Calculated properties

Crystal  Symmetry  System  Theory  Result
LuCo3B2  P6/mmm  -  DFT (PBEsol)  DOS within ~0.4 eV of E_F 0.631 states/eV per atom
Ca2Pd4SnSi3  P-4m2  Ge substituting for Si (5-fold site), 1 in 12  DFT (PBEsol)  DOS within ~0.4 eV of E_F 0.472 states/eV per atom
MgPt3  Cmmm  silver substituting for platinum (next to 4 Mg and 8 Pt), dopant: Ag, 4.17%  r2SCAN meta-GGA  DOS within ~0.4 eV of E_F 0.611 states/eV per atom
Mn3Ru3ZnP4  P-6m2  selenium substituting for phosphorus (9-fold site), on 1 of 12 sublattice sites  r2SCAN meta-GGA  DOS within ~0.4 eV of E_F 0.454 states/eV per atom; spin polarisation near the Fermi level -12.18 %; cell spin magnetic moment 26.82 μ_B; maximum atom-resolved spin moment 3.214 μ_B
SrPdSn3  I4mm  -  HISS  DOS within ~0.4 eV of E_F 0.261 states/eV per atom
Ta3Sn  P4/mmm  neutral vacancy on the tantalum sublattice (site 1 of 2), 32-atom supercell  DFT (PBEsol)  DOS within ~0.4 eV of E_F 0.726 states/eV per atom
Y6Sb2AsTe3  P-1  neutral vacancy on the yttrium sublattice (next to 3 Sb and 3 Te), 36-atom supercell  HSE06 hybrid DFT  DOS within ~0.4 eV of E_F 0.285 states/eV per atom
ZrScAl6  Fm-3m  -  DFT-LDA  DOS within ~0.4 eV of E_F 0.345 states/eV per atom
TiVNi2Si4  I4/mmm  -  DFT (PBEsol)  DOS within ~0.4 eV of E_F 0.647 states/eV per atom
Ba2IrAgC  P4/mmm  neutral vacancy on the barium sublattice, 30-atom supercell  r2SCAN meta-GGA  DOS within ~0.4 eV of E_F 0.355 states/eV per atom
MgV2O4  Imma  sulfur substituting for oxygen (next to 2 Mg and 2 V), on 1 of 16 sublattice sites  HSE06 hybrid DFT  DOS within ~0.4 eV of E_F 0.000 states/eV per atom; cell spin magnetic moment 16 μ_B; maximum atom-resolved spin moment 1.713 μ_B
Sc8As2Se5S  Immm  -  DFT (PBEsol)  DOS within ~0.4 eV of E_F 0.502 states/eV per atom; ΔE_mix vs. Cmmm Sc4AsSe3 and Cmmm Sc4AsS3 10.45 meV per atom
Hf3Ti3C2N4  P3m1  niobium substituting for hafnium (site 2 of 3), on 1 of 12 sublattice sites  r2SCAN+SOC  DOS within ~0.4 eV of E_F 0.304 states/eV per atom
Ba7Al4Ge9  Fmm2  neutral Ge vacancy (site 2 of 5), 40-atom cell  HSE06 hybrid DFT  DOS within ~0.4 eV of E_F 0.303 states/eV per atom
CaMg5Ga2  Immm  cadmium substituting for gallium, on 1 of 6 sublattice sites  DFT-LDA  DOS within ~0.4 eV of E_F 0.345 states/eV per atom
ScZr2Al  P4/mmm  hafnium substituting for zirconium, dopant: Hf, 25%  WC  DOS within ~0.4 eV of E_F 0.973 states/eV per atom